BiTlSeTe (11-20) surface (space group R3m, rhombohedral), d_slab = 4.4 Å by DFT (PBEsol) => average nearest-neighbor distance 2.824 Å, film thickness (nucleus to nucleus) 2.347 Å, minimum distance between any two atoms 2.667 Å
Sn (tin) (space group Cmce, orthorhombic), (001) surface, d_slab = 12.9 Å by DFT (PBE) => average nearest-neighbor distance 3.128 Å, film thickness (nucleus to nucleus) 11.20 Å, minimum distance between any two atoms 3.091 Å
NiPtZr2 (010) surface (space group Amm2, orthorhombic), d_slab = 5.1 Å by DFT (PBEsol) => average nearest-neighbor distance 2.637 Å, film thickness (nucleus to nucleus) 3.465 Å, minimum distance between any two atoms 2.609 Å
Sn2GeSeTe2 (11-20) surface (space group P3m1, trigonal), d_slab = 8.7 Å by DFT (PBE) => average nearest-neighbor distance 2.801 Å, film thickness (nucleus to nucleus) 6.797 Å, minimum distance between any two atoms 2.610 Å
Cd2ZnS2Se (space group P3m1), (11-20) surface, 4.1 Å film by DFT (PBE) => average nearest-neighbor distance 2.404 Å, film thickness (nucleus to nucleus) 2.466 Å, minimum distance between any two atoms 2.287 Å
zinc blende cadmium telluride (110) surface (space group F-43m, cubic), d_slab = 4.6 Å by DFT (PBEsol) => average nearest-neighbor distance 2.731 Å, film thickness (nucleus to nucleus) 2.808 Å, minimum distance between any two atoms 2.731 Å
KBiS2 (space group R-3m), (11-20) surface, 4.2 Å film by DFT (PBE) => average nearest-neighbor distance 2.696 Å, film thickness (nucleus to nucleus) 2.306 Å, minimum distance between any two atoms 2.544 Å
TiMoRe2 (space group Fm-3m), (110) surface, 6.6 Å film by DFT (PBE) => average nearest-neighbor distance 2.641 Å, film thickness (nucleus to nucleus) 4.538 Å, minimum distance between any two atoms 2.603 Å